Simulation summary

NbMoRuCo (space group F-43m) was studied in PBEsol, where its volume equals 14.0 Å³/atom. Within HSE06, Hf2CBi (space group P63/mmc) is found to have a volume of 18.1 Å³/atom. Within PBEsol, Co4Pd3Pt2 (space group C2/m) is found to have a volume of 13.1 Å³/atom. Within PBEsol, Mg2RhCuO6 (space group R3) is found to have a volume of 9.9 Å³/atom. Au2SiSe2S (space group Cmc21) was studied in vdW-DF2, where its volume equals 28.6 Å³/atom. Within optPBE-vdW, Ga7P2Bi2Sb3 (space group R3m) (pressure: 6 GPa) is found to have a volume of 25.7 Å³/atom. Ni7Ge (space group Pmm2) was studied in MACE-MPA-0 (machine-learned potential), where its volume equals 11.1 Å³/atom. Within PET-OMat-S (machine-learned potential), CaNi2Sb2 (space group C2/m) is found to have a volume of 20.5 Å³/atom. Ca3SnSe4 (space group P4/mmm) was studied in MACE-MPA-0 (machine-learned potential), where its volume equals 27.0 Å³/atom. Within r2SCAN, Mg2Zn3Te5 (space group Imm2) is found to have a volume of 30.5 Å³/atom. Within PBEsol, Sc2Al (space group P63/mmc) (-0.5% equibiaxial strain in (10-10)) is found to have a volume of 20.6 Å³/atom. Pb3SeTe2 (space group P-3m1) was studied in r2SCAN, where its volume equals 33.0 Å³/atom. RuCu3Ga5 (space group I-4m2) was studied in r2SCAN, where its volume equals 15.5 Å³/atom. ZrNbGaC (space group P-3m1) (P3m1 ordering, 0% unlike pairs) was studied in PBEsol, where its volume equals 15.3 Å³/atom. YGa12 (space group Fm-3m) was studied in PET-MAD-S 1.6 (machine-learned potential), where its volume equals 22.2 Å³/atom. Within r2SCAN+rVV10, Ge2W2S3Se5 (space group P3m1) is found to have a volume of 20.7 Å³/atom. CuAu-ordered Ga2PAs (-2% equibiaxial strain in (001)) was studied in GFN1-xTB (tight binding), where its volume equals 22.7 Å³/atom. InYO2 (space group Cccm) was studied in r2SCAN, where its volume equals 14.8 Å³/atom. Within r2SCAN, Ru3Ni2GeSi4 (space group Amm2) is found to have a volume of 12.2 Å³/atom. Cr7Ge (space group Pm-3) (+1% equibiaxial strain in (111)) was studied in PBEsol, where its volume equals 11.6 Å³/atom. Within MACE-MPA-0+D3(BJ) (machine-learned potential), CdSn3O4 (space group I4mm) is found to have a volume of 17.9 Å³/atom. Within SevenNet-0 (machine-learned potential), Lu2Zr2S7 (space group Fd-3m) is found to have a volume of 22.8 Å³/atom. Within PBEsol, Cr2TiTe2Se2 (space group Cm) (-0.5% uniaxial strain along [100]) is found to have a volume of 20.9 Å³/atom. La2RhPdB2N2 (space group C222) was studied in PBEsol (remark: doubtful: it relaxed to a cell whose proportions differ from the given one's by over 8%), where its volume equals 13.9 Å³/atom.